Simulation summary

Calculations on a vacant O site near the boundary between a nitrided SiO2 film and the polar faces of the 4H polytype of SiC (0.4 Å into the amorphous SiO2 from interface 1, the Si face, (0001), of 4H-SiC against nitrided SiO2, total charge 0, reaction: Si-Si + HCl → Si-Cl + H-Si) with HISS (remark: one path at one site in one model; may include a change elsewhere in the stack; not checked against measurements) yield an initial-state energy relative to the isolated neutral site and gas-phase HCl of 0.36 eV, a transition-state energy relative to the isolated neutral site and gas-phase HCl of 1.29 eV and a final-state energy relative to the isolated neutral site and gas-phase HCl of -0.81 eV.